Simulation summary

tetragonal AuCu<sub>2</sub>Mg (P4/mmm, tetragonal), on the lattice of AuAgCu2 by vdW-DF-cx → density of states within about 0.2 eV of the Fermi level 0.319 states/eV per atom, mean Fermi velocity 9.456 10⁵ m/s
monoclinic GeO<sub>8</sub>Sb<sub>2</sub>Sr (C2/m, monoclinic) by r2SCAN (remark: without LO-TO splitting) → top optical phonon 831 cm-1
Hf2Cr3Mn (R-3m) by r2SCAN → volume 14.4 Å³/atom
orthorhombic Cs<sub>2</sub>PdTe<sub>2</sub> (Immm, orthorhombic) by PBEsol → static permittivity 10.8
Cs2Rb3KAt6 (Cm) by r2SCAN → volume 56.0 Å³/atom
In3GaAl2P6 (P3m1) by r2SCAN → theoretical band gap 1.29 eV
monoclinic Bi<sub>2</sub>EuNa<sub>3</sub>S<sub>6</sub> (C2/m, monoclinic) by PBEsol → Poisson's ratio (Hill average) 0.263, longitudinal speed of sound in a polycrystal 3.897 km/s, transverse speed of sound in a polycrystal 2.211 km/s, elastic Debye temperature 256.1 K
tetragonal AlGaGe<sub>2</sub>Ta<sub>8</sub> (P422, tetragonal), +2.4% biaxial strain in the (001) plane by r2SCAN → strain normal to the (001) plane -1.590 %
rhombohedral CGePt<sub>2</sub>Zr<sub>2</sub> (R3m, rhombohedral) by LDA → theoretical band gap 0.27 eV
rhombohedral Al<sub>3</sub>NiTi<sub>2</sub> (R-3m, rhombohedral), on the lattice of Ti2PdAl3 by HSE06 (remark: doubtful: a missing or small moment may come from starting with too little spin, or none) → density of states within about 0.2 eV of the Fermi level 0.621 states/eV per atom
NbSiSe (P4/nmm) by optPBE-vdW → density of states within about 0.4 eV of the Fermi level 0.456 states/eV per atom
monoclinic Al<sub>2</sub>Ti<sub>5</sub> (C2/m, monoclinic), at 3 GPa by HISS (remark: doubtful: the average over energy may be far from the value at the Fermi level itself, and can even change the other way) → density of states within about 0.2 eV of the Fermi level 0.515 states/eV per atom
hexagonal Mo<sub>2</sub>P<sub>3</sub> (P-6m2, hexagonal), +0.75% biaxial strain in the (0001) plane by HSE06 → density of states within about 0.2 eV of the Fermi level 0.148 states/eV per atom, energy relative to the unstrained cell 1.702 meV/atom, mean in-plane stress, positive in tension 2.329 GPa
YCuZnAl2 (I4mm) by MACE-MPA-0 (machine-learned potential) → elastic constant C44 61.20 GPa, Poisson's ratio (Hill average) 0.277, longitudinal speed of sound in a polycrystal 5.441 km/s, transverse speed of sound in a polycrystal 3.021 km/s, elastic Debye temperature 381.8 K
monoclinic O<sub>8</sub>P<sub>2</sub>SnSr (C2/m, monoclinic) by r2SCAN → lattice constant a 8.074 Å, lattice constant b 5.261 Å, lattice constant c 7.538 Å, density 4.118 g/cm³, mean distance to the nearest neighbour 1.658 Å, β of the conventional cell 93.49 °; vs expt.: O8P2SnSr (C2/c): density 4.146 g/cm³ (single crystal, 298 K, X-ray density, single-crystal X-ray diffraction)
rhombohedral B<sub>2</sub>GaO<sub>6</sub>Sr (R-3, rhombohedral), +1% biaxial strain in the (0001) plane, other dimensions held by PET-OMat-S (machine-learned potential) → lowest optical phonon at the zone centre (negative if imaginary) 105.2 cm⁻¹
hexagonal BrF<sub>2</sub>Na (P6<sub>3</sub>/mmc, hexagonal) by PBEsol (remark: without LO-TO splitting) → top optical phonon 520 cm-1
MgZn3O2S2 (C2) by HISS → hole mass (harmonic mean over directions) 0.859 m_e, shear modulus (Hill average) 39.54 GPa, Young's modulus (Hill average) 105.5 GPa, highest zone-centre vibration of the computed cell 522.8 cm⁻¹, energy of mixing from Zn2OS and Mg2OS in the I-42d structure -2.874 meV/atom, Poisson's ratio (Hill average) 0.335
rhombohedral B<sub>2</sub>BaO<sub>7</sub>Sb<sub>2</sub> (R32, rhombohedral) by PBEsol → static permittivity 16.8
cubic PdScSnZn (F-43m, cubic) by HSE06 → elastic constant C44 47.37 GPa, Poisson's ratio (Hill average) 0.407
cubic Ag<sub>5</sub>Eu (F-43m, cubic) by PBEsol → net moment 1.19 μB/atom
monoclinic LaO<sub>9</sub>Sc<sub>5</sub> (Cm, monoclinic), -2.4% uniaxial strain along [010], other dimensions held by CAM-B3LYP+SOC → theoretical smallest direct gap 8.116 eV
WC-type zirconium monosulfide, -1% biaxial strain in the (10-10) plane by HISS (remark: without LO-TO splitting) → top optical phonon 352 cm-1
orthorhombic molybdenum diselenide (Pnnm, orthorhombic) by WC → density of states within about 0.2 eV of the Fermi level 0.453 states/eV per atom
CaAg2SiSe3S (P1) by r2SCAN → theoretical band gap 0.65 eV
monoclinic AlBrHgSe (Cm, monoclinic) by PBEsol → lowest optical phonon at the zone centre (negative if imaginary) 12.61 cm⁻¹, mean electronic relative permittivity 5.083, long-wavelength refractive index (mean over directions) 2.255
tetragonal Ba<sub>3</sub>In<sub>2</sub>O<sub>6</sub> (I4/mmm, tetragonal), +1% biaxial strain in the (110) plane by r2SCAN → static permittivity 23.7
tetragonal GeSiSn<sub>2</sub> (P-4m2, tetragonal) by GFN1-xTB (tight binding) → elastic constant C44 20.28 GPa, Poisson's ratio (Hill average) 0.377, Vickers hardness (empirical estimate) 2.674 GPa, longitudinal speed of sound in a polycrystal 4.223 km/s, transverse speed of sound in a polycrystal 1.877 km/s, elastic Debye temperature 207.9 K
cubic NiTi<sub>3</sub> (Pm-3n, cubic) by LDA → density of states within about 0.2 eV of the Fermi level 1.293 states/eV per atom
Sb2S3 (P21/m), on the lattice of Sb2Se3 by LDA → theoretical band gap 0.39 eV; vs expt.: unstrained Sb2S3 (Pnma): band gap 1.62 eV
RhPdZnAl (P4mm), -1.5% uniaxial strain along [110] by r2SCAN → density of states within about 0.2 eV of the Fermi level 0.328 states/eV per atom, mean Fermi velocity 5.898 10⁵ m/s, energy relative to the unstrained cell 2.132 meV/atom, uniaxial stress, positive in tension -2.631 GPa
rhombohedral Ta<sub>2</sub>W<sub>5</sub> (R-3m, rhombohedral) by r2SCAN → volume 16.4 Å³/atom